DFT results

r2SCAN molecular dynamics predicts that the recoil ejection of F from the surface of pristine Mo(100) after an uptake of 7.6 F atoms nm⁻² (F atom 0.01 Å below the topmost atom, with 2 F-Mo bonds to the surface, recoil along the outward surface normal, 0.79 nm² cell, 0 K) (remark: not checked against measurements) has an estimated outward kinetic energy E<sub>k</sub> retained by the fluorine atom after ejection by a recoil of 8.123 eV of 2.35 eV.